First-principles data

Q: What does optB88-vdW//rev-vdW-DF2 give for the decomposition of adsorbed SiCl3N(C(CH3)(NCH3))(CH3) to adsorbed N,N'-dimethylacetamidinate and adsorbed SiCl3 over the Co/Si-terminated (100) surface of CoSi (Me-amd: N,N'-dimethylacetamidinate) (remark: the same calculation in rev-vdW-DF2 missed its lab check; a lower, chelated state may have been missed; DFT didn't follow the whole path)?
A: The energy barrier for the surface reaction from the adsorbed initial state is 0.26 eV.

Q: What does r2SCAN give for a Si vacancy near the interface of HfO2 on Si(001) (0.3 Å into the Si from interface 1, the upper (001) face of Si against HfO2, at a site bonded to 2 O + 2 Si) (remark: one site in one model; includes a wider rearrangement of the stack; not converged with the cell's size; the same calculation in HSE06 missed its lab check)?
A: The effective Hubbard correlation energy U of the defect at charge -1 is -0.50 eV and the effective Hubbard correlation energy U of the defect at charge -2 is 0.62 eV.

Q: What does HSE06 give for hcp rhenium (P6_3/mmc) (r2SCAN-optimized geometry) (remark: the lattice has imaginary phonons at 295 K in one or more functionals)?
A: The ρ₀λ product along a (constant mean free path approximation) is 7.81 ×10⁻¹⁶ Ω m², the ρ₀λ product along c (constant mean free path approximation) is 4.57 ×10⁻¹⁶ Ω m² and the ρλ product (constant mean free path, from the direction-averaged conductivity) is 6.32 ×10⁻¹⁶ Ω m².

Q: What does HSE06 give for interstitial Li in monoclinic HfO2 (P21/c) (charge 0, spin 1/2, about C1 symmetry, nucleus: O with 4 Hf at 2.12 to 2.28 Å, 2.13 Å from the atom with the most spin) (remark: this charge is never the stable one)?
A: The ¹⁷O HFC principal value Aii (lowest in magnitude) is 4.05 MHz, the intermediate-magnitude principal value of the ¹⁷O hyperfine tensor is 5.90 MHz, the ¹⁷O principal hyperfine coupling constant (largest in magnitude) is -16.3 MHz and the core correction A1c to the ¹⁷O Fermi-contact hyperfine coupling is 3.85 MHz.

Task: estimate the LAK with a full core hole on r2SCAN geometries result for an O atom (neighbours Ga at 1.86 Å (which has 5 O), Zn at 1.91 Å (4 O), In at 2.06 Å (5 O); 2.53 Å from the defect) at an O vacancy (charge +2; the missing O was bonded to 1 In and 2 Ga; nearest metals In at 1.8 Å, Ga at 1.9 Å, Ga at 2.2 Å, Ga at 3.5 Å and Zn at 3.7 Å) in amorphous oxide with a metal composition of In:Ga:Zn = 1:2:1 (1 eV line broadening, absolute energy scale set by the measured peak of ZnO) (remark: not checked against measurements; a learned potential made the glass; includes a lasting rearrangement of the glass).
Answer: O K-edge XANES peak height (absolute cross section, peak 1 of 4) 0.79 Mb, X-ray absorption cross-section σ at the 2nd of 4 O K-edge peaks 0.67 Mb, photoabsorption cross-section σ at the 3rd of 4 O K-edge peaks 0.65 Mb and oxygen K-edge X-ray absorption cross section at peak 4 of 4 0.59 Mb

Task: estimate the HSE06 on r2SCAN geometries result for an O atom (bonded to 1 In and 3 Zn; 2.60 Å from the defect) at an O vacancy holding one H (charge +1; as H on metal; the missing O was bonded to 1 In and 3 Zn; nearest metals Zn at 1.8 Å, In at 2.1 Å, Zn at 2.4 Å, Zn at 2.4 Å and In at 3.6 Å) in amorphous oxide with a metal composition of In:Ga:Zn = 5:1:6 (remark: such values missed their lab check; a learned potential made the glass).
Answer: nuclear quadrupole coupling constant C_Q of ¹⁷O 4.01 MHz

Q: What does r2SCAN give for an O atom (bonded to 1 In, 1 Ga and 1 Zn; 3.00 Å from the defect) at an O vacancy holding one H (charge -1; as H on metal; the missing O was bonded to 2 Ga and 2 Zn; nearest metals Zn at 1.3 Å, Zn at 1.6 Å, Ga at 2.3 Å, In at 2.8 Å and Ga at 3.2 Å) in amorphous InGaZnO4 (cooled at 3 K/ps) (remark: not checked against measurements; a learned potential made the glass; it may ionize in a larger cell; metals trap two of the electrons, and in HSE06 such forms are almost never as stable as charge +1; without the cell's charged background, about 0.2 eV higher per unit of positive charge; with the core hole its sign may differ)?
A: The O 1s XPS binding energy shift (initial-state approximation) referenced to the mean of all O sites in the defect-free film is -0.59 eV and the initial-state O 1s core-level binding energy shift relative to the same atom in the defect-free structure is -0.29 eV.

Q: What does r2SCAN give for a Ti-for-La substitution in hexagonal lanthanum oxide (defect charge of +1)?
A: The average partial charge from Bader analysis of 4 oxygen atoms 1.8 Å away from the defect center is -1.29 e, the average partial charge from Bader analysis of 3 lanthanum atoms 3.4 Å away from the defect center is 2.09 e, the average partial charge from Bader analysis of 3 oxygen atoms 3.5 Å away from the defect center is -1.41 e and the average partial charge from Bader analysis of 5 lanthanum atoms 4.0 Å away from the defect center is 2.11 e.

Q: What does r2SCAN+rVV10//rev-vdW-DF2 give for the reaction N2* → 2 N* on Ni/Si-terminated NiSi(010) (axes b < a < c) (remark: the same calculation in rev-vdW-DF2 missed its lab check; a much lower path may exist)?
A: The energy barrier for the surface reaction from the adsorbed initial state is 1.58 eV and the transition-state energy referenced to the vapour-phase reactant is 1.17 eV.

Task: estimate the ωB97X-D3(BJ) result for the gas-phase reaction Zr(N(CH3)2)4 + SiH3OH → Zr(N(CH3)2)3(OSiH3) + HN(CH3)2 (second reactant: a molecular model of a lone silanol, in its smallest model; surface modeled: silica).
Answer: ΔSr(T = 298 K, P = 1 bar) 12.2 J/(mol K) and ZPE contribution to the enthalpy of reaction 6.8 kJ/mol

Q: What does HSE06 (relaxed in HSE06) give for N on O's site in amorphous In-Ga oxide (In:Ga = 3:1) (at an O site originally bonded to Ga at 1.89 Å, Ga at 1.98 Å, In at 2.15 Å, In at 2.45 Å) (remark: a learned potential made the glass; not checked against measurements, and a related check on crystals missed; the RPA puts such levels lower in energy; one site in one model)?
A: The transition level (1+/1−) below Ec is 0.34 eV.

Q: What does r2SCAN+rVV10 give for w-AlN:Sc with Sc at 8.33% of cation sites ((0001) film, biaxial strain ε = -2%, one Al44Sc4N48 quasirandom cell, lowest-lying unconstrained +P to −P path found, 48 f.u.)?
A: The volume per cation site at the transition state is 21.23 Å³, the saddle-point c/a ratio is 1.680 and the calculated energy gap (at the transition state) is 4.3 eV.

Task: estimate the rev-vdW-DF2 result for the reaction MoF3* → MoF2* + F* on Mo/N-terminated β-Mo2N(001).
Answer: d(Mo–F) at the transition state for the bond being cleaved 3.60 angstrom, magnitude of the TS imaginary frequency with the slab atoms held fixed 102 cm-1, q_ads(TS), net Bader charge -1.34 e and ZPE correction to Ea,fwd -0.03 eV

Q: What does r2SCAN with semicore states give for an In atom (bonded to 5 O at 2.12 to 2.17 Å) in amorphous oxide with a metal composition of In:Ga:Zn = 2:1:2 (pristine, quenched model 1) (remark: such values missed their lab check, which had only other elements; a learned potential made the glass)?
A: The C_Q(¹¹⁵In) is 203 MHz.

Task: estimate the r2SCAN result for interstitial hydrogen in amorphous indium gallium zinc oxide (In:Ga:Zn = 1:3:2) (sample #7, 168 atoms) (remark: a learned potential made the glass; not checked against measurements).
Answer: mean relative energy of all O-site configurations vs. the lowest-energy structure found, charge +1 0.77 eV and σ(E) across all O sites at charge +1 0.36 eV

Task: estimate the r2SCAN-D4/SMD//B3LYP-D4 result for the cleavage of the Si–N bond of the silicon nitride cluster model Si(NH2)3-NHSi(NH2)3 by HF in aqueous solution (with 3 extra explicit water molecules and 1 M etchant, via an associative route) (remark: this method missed its lab check).
Answer: TS4 Gibbs energy ΔG referenced to the separate reactants at 25 °C (Si–N bond rupture) -25.2 kJ/mol and Gibbs free energy of the product complex relative to the separated reactants at 25 °C -86.4 kJ/mol